Computed values

According to HSEsol, a (100) slab of CsBi2F7 (thickness: approx. 7 Å, indexing: ordered cell) has an ionization energy of 7.44 eV.